First-principles data

Compound, System, Functional, Remark, Nuclear quadrupole coupling constant C_Q of ¹⁷O [MHz], EFG asymmetry parameter η
underdense amorphous InGaZnO₄ of density 5.53 g/cm³, "O atom (bonded to 2 In and 1 Ga at 1.85 to 2.13 Å), sample 2, generated by quenching, no defect introduced", DFT (r2SCAN), such values missed their lab check; a learned potential made the glass, 5.02, 0.78